DD-r²SCAN gives the (V_N–V_Si) defect complex in beta-silicon nitride (on the N site with 3 Si neighbours at a mean 1.73 Å, net spin 0 μB at charge -1 and 1 μB at charge -2, in a metastable form at charge -1) (remark: a lower electronic state was found; one charge is never the lowest (negative U); such values missed their lab check) an E(q = -1, Req of q = -2) − E(q = -1, Req of q = -1) of 0.44 eV, a Huang–Rhys S of the final charge state -1 after a vertical transition at the geometry of charge state -2 of 5.7, a ħΩ (charge -1, -1/-2 configuration coordinate) of 57 meV, an E(q = -2, Req of q = -1) − E(q = -2, Req of q = -2) of 0.53 eV, a Huang–Rhys S of the final charge state -2 after a vertical transition at the geometry of charge state -1 of 6.3 and a ħΩ (charge -2, -1/-2 configuration coordinate) of 69 meV.
HISS gives the point defect Cᵢ in m-hafnia (net spin 0 μB at charge +4 and 1 μB at charge +3, in a metastable form at charge +3) (remark: one charge is never the lowest (negative U); such values missed their lab check) an E(q = +4, Req of q = +3) − E(q = +4, Req of q = +4) of 1.36 eV, a Huang–Rhys S of the final charge state +4 after a vertical transition at the geometry of charge state +3 of 41, a ħΩ (charge +4, +4/+3 configuration coordinate) of 29 meV, an E(q = +3, Req of q = +4) − E(q = +3, Req of q = +3) of 1.09 eV, a Huang–Rhys S of the final charge state +3 after a vertical transition at the geometry of charge state +4 of 32 and a ħΩ (charge +3, +4/+3 configuration coordinate) of 28 meV.
HSE predicts that the point defect Mn_Si in diamond cubic silicon (Fd3̄m, no. 227) (net spin 2 μB at charge +1 and 3 μB at charge 0) (remark: may be a broken-symmetry spin state; such values missed their lab check) has an E(q = +1, Req of q = 0) − E(q = +1, Req of q = +1) of 0.11 eV, a Huang–Rhys S of the final charge state +1 after a vertical transition at the geometry of charge state 0 of 5.6, a ħΩ (charge +1, +1/0 configuration coordinate) of 19 meV, an E(q = 0, Req of q = +1) − E(q = 0, Req of q = 0) of 0.10 eV, a Huang–Rhys S of the final charge state 0 after a vertical transition at the geometry of charge state +1 of 5.6 and a ħΩ (charge 0, +1/0 configuration coordinate) of 19 meV.
DD-r²SCAN predicts that the point defect S_O in monoclinic IGZO (P2/m, no. 10) (with its cations ordered, on the O site with 2 Ga + 2 Zn neighbours at a mean 2.03 Å, net spin 0 μB at charge +2 and 1 μB at charge +1, in a metastable form at charge +2) (remark: one charge is never the lowest (negative U); a lower electronic state was found; such values missed their lab check) has an E(q = +2, Req of q = +1) − E(q = +2, Req of q = +2) of 1.96 eV.
HISS predicts that O on P's site next to Zn on Ga's site in zinc-blende GaP (F-43m) (net spin 0 μB at charge 0 and 1 μB at charge -1) (remark: one charge is never the lowest (negative U); such values missed their lab check) has an E(q = 0, Req of q = -1) − E(q = 0, Req of q = 0) of 0.82 eV.
r²SCAN gives the point defect Pt_Ga in zinc-blende gallium(III) arsenide (net spin 0 μB at charge -1 and 1 μB at charge -2) (remark: the spin is unsure; a lower electronic state was found; such values missed their lab check) an E(q = -1, Req of q = -2) − E(q = -1, Req of q = -1) of 0.19 eV, a Huang–Rhys S of the final charge state -1 after a vertical transition at the geometry of charge state -2 of 18, a ħΩ (charge -1, -1/-2 configuration coordinate) of 9 meV, an E(q = -2, Req of q = -1) − E(q = -2, Req of q = -2) of 0.16 eV, a Huang–Rhys S of the final charge state -2 after a vertical transition at the geometry of charge state -1 of 19 and a ħΩ (charge -2, -1/-2 configuration coordinate) of 8 meV.
DD-r²SCAN gives P on O's site in alpha-quartz SiO2 (P3221) (net spin 1 μB at charge +2 and 2 μB at charge +1, in a metastable form at charge +1) (remark: it has rearranged away from the named sites; such values missed their lab check) an E(q = +2, Req of q = +1) − E(q = +2, Req of q = +2) of 1.89 eV and an E(q = +1, Req of q = +2) − E(q = +1, Req of q = +1) of 3.59 eV.
HISS predicts that the point defect Fe_Al in α-aluminum oxide (net spin 5 μB at charge 0 and 4 μB at charge -1) (remark: such values missed their lab check) has an E(q = 0, Req of q = -1) − E(q = 0, Req of q = 0) of 1.20 eV, a Huang–Rhys S of the final charge state 0 after a vertical transition at the geometry of charge state -1 of 14, a ħΩ (charge 0, 0/-1 configuration coordinate) of 77 meV, an E(q = -1, Req of q = 0) − E(q = -1, Req of q = -1) of 1.20 eV, a Huang–Rhys S of the final charge state -1 after a vertical transition at the geometry of charge state 0 of 14 and a ħΩ (charge -1, 0/-1 configuration coordinate) of 75 meV.